DFT results

| Compound | Symmetry | Method | Result |
|---|---|---|---|
| Fe2PtCu | Cmmm, no. 65 | r2SCAN meta-GGA | electrons per atom (filled shells, Fe 3d) 6.6; band centre from the Fermi level (filled shells, Fe 3d) -3.11 eV; electrons per atom (filled shells, Pt 5d) 9.0; band centre from the Fermi level (filled shells, Pt 5d) -4.17 eV; electrons per atom (filled shells, Cu 3d) 9.7; band centre from the Fermi level (filled shells, Cu 3d) -3.16 eV |
| CaPdIO6 | P-31c, no. 163 | r2SCAN shifted to the HSE06 gap | refractive index at 589 nm (across c) 2.48; refractive index at 589 nm (along c) 1.98 |